Simulation summary

Zn$_{2}$PbCs$_{2}$S$_{4}$ (C2/m) was studied in MACE-MPA-0 (machine-learned potential), where its bulk modulus equals 26 GPa.

CaSr$_{3}$Ba$_{2}$O$_{6}$ (C2) was studied in MACE-MPA-0 (machine-learned potential), where its bulk modulus equals 77 GPa.

VSc$_{2}$AsO$_{8}$ (I$\bar{4}$m2) was studied in PET-MAD-S 1.6 (machine-learned potential), where its bulk modulus equals 155 GPa.

Within MACE-MPA-0 (machine-learned potential), Al$_{4}$P$_{2}$AsSb (P3m1) is found to have a bulk modulus of 78 GPa.

Within PBEsol, GaTa$_{4}$B (P4/mcc) is found to have a bulk modulus of 225 GPa.

Within SevenNet-0+D3(BJ) (machine-learned potential), GaVO4 (Pnc2) is found to have a bulk modulus of 168 GPa.

Within PET-OMAD-S (machine-learned potential), AlGaTa$_{4}$C$_{2}$ (P$\bar{6}$m2) is found to have a bulk modulus of 188 GPa.

Ga$_{2}$Pt$_{2}$CaBa (P$\bar{3}$m1) was studied in SevenNet-l3i5 (machine-learned potential), where its bulk modulus equals 57 GPa.

Within PBEsol, CoBaGe (P4/nmm) is found to have a bulk modulus of 25 GPa.

GaZn$_{2}$PN$_{4}$ (Pmn2$_{1}$) was studied in PBEsol, where its bulk modulus equals 193 GPa.

Within PBEsol, Zr6PdIn (I4/mmm) is found to have a bulk modulus of 110 GPa.

ZnHgSSe (Pm) was studied in PET-MAD-S 1.6 (machine-learned potential), where its bulk modulus equals 57 GPa.

Within PBEsol, Ga$_{3}$NiSc$_{3}$Ge$_{2}$ (P$\bar{6}$2m) is found to have a bulk modulus of 102 GPa.

Within SevenNet-l3i5 (machine-learned potential), BiGaNi$_{2}$Ti$_{2}$ (I$\bar{4}$2d) is found to have a bulk modulus of 109 GPa.

Ni4Au3 (I4/mmm) was studied in PET-OMat-S (machine-learned potential), where its bulk modulus equals 162 GPa.

Within PET-OMat-S (machine-learned potential), Ni$_{3}$Pt$_{2}$Co$_{2}$ (C2/m) is found to have a bulk modulus of 175 GPa.